Zr3Nb2WN6 [Cmmm] by DFT (PBEsol) -> DOS within ~0.4 eV of E_F 0.452 states/eV per atom
zinc-blende boron monophosphide [F-43m] by GW (G0W0 from PBE) -> calculated band gap 1.9 eV; vs experiment: band gap = 2.0 eV (adamantine, 300 K)
NbTi3Si8 [Pmm2] by PBE+SOC -> DOS within ~0.4 eV of E_F 0.330 states/eV per atom
lithium indate [I4_1/amd], biaxially strained by +1.5% in the (001) plane by PBEsol+D3(BJ) -> effective mass of electrons 0.30 m0